SnCu₂Sr(112̄0) surface in P6₃/mmc, hexagonal, thickness t = 8.8 Å
functional: DFT (LDA)
remark: doubtful: it includes the strain energy of another functional's geometry
surface formation energy: 1.03 J m⁻²

AgAuSb in F4̄3m, cubic
functional: MGGAC
electronic DOS in a window of about ±0.2 eV centered on the Fermi energy: 0.347 states/eV per atom
mean Fermi velocity ⟨v_F⟩: 9.647 10⁵ m/s

AlCa₃Na₃P₄ in P6₃mc, hexagonal, substitutional silicon on the phosphorus site (Si_P) (4-fold site), 1 of 16 replaced
functional: r2SCAN+rVV10
net spin magnetisation per cell: 0.963 Bohr magnetons
maximum local spin moment: 0.243 Bohr magnetons

IrSr₂O₃, thin (100)-oriented layer, roughly 7 angstroms thick, using the ordered phase's crystallographic axes
functional: DFT-r2SCAN
electron work function: 2.47 eV

Sn2Si4C5Ge in P2, neutral Sn interstitial, 48-atom cell, from the pure elements
functional: r2SCAN+D3(BJ)-ATM
energy of formation: 6.08 eV

Al₂In₃N₂P₃(112̄0) surface in R3m, rhombohedral, thickness t = 3.8 Å
functional: DFT-r2SCAN
surface formation energy: 0.69 J m⁻²

TaNiO₄(110) surface in I4₁md, tetragonal, thickness t = 11.6 Å
functional: r2SCAN+rVV10
electron affinity χ: 7.12 eV

ordered CdSn₀.₅Ge₀.₅As₂ in P4̄2m, tetragonal
functional: DFT-PBEsol
volume: 26.6 Å³ per atom

ordered In₀.₆Ga₀.₄P₀.₂Sb₀.₈(100) surface in Imm2, orthorhombic, thickness t = 8.8 Å
functional: DFT-r2SCAN
electron affinity χ: 3.97 eV

TaTiC₂ in P3̄m1, trigonal
functional: DFT-HSE06
calculated E_g: 0.00 eV

FeMn₃B₄ in Pm, monoclinic
functional: DFT-r2SCAN
formation energy per atom: -0.44 eV per atom

Nb₂Ta₄C₃ in P31m, trigonal, neutral tantalum self-interstitial (Taᵢ), 27-atom cell, μ_i = μ_i(pure element)
functional: r2SCAN+SOC
remark: doubtful: it includes the strain energy of another functional's geometry
energy of formation: 8.59 eV